According to r2SCAN on r2SCAN+rVV10 geometries, a surface Mo atom (bonded to 10 Mo, and to Mg of the adsorbate; 0.1 Å below the adsorbate-free surface's top heavy atom; one of 2 alike) beside intact adsorbed MgCp2 on clean Mo(110) (coverage 0.89 per nm²) (remark: partly dissociated, with a bond stretched by over 18%) has a Bader effective charge of molybdenum in the ground state of -0.27 e and an atoms-in-molecules (AIM) charge on Mo with the core vacancy present and its charge counted of -0.71 e.